compound	system	functional	remark	shortest bond from adsorbate Si to surface O [Å]	shortest hydrogen bond (O-H···Cl, from the surface's H to the acceptor) [Å]	largest change in Si-Cl bond length on adsorption [Å]	largest change in Si-H bond length on adsorption [Å]
SiH₂Cl₂/AlN(10-10)-(OH,H) with one OH on every top Al and one H on every top N	molecularly adsorbed at 1.08 per nm²	r2SCAN+rVV10	the surface is metastable, as it has a lower form	1.72	2.23	0.272	-0.008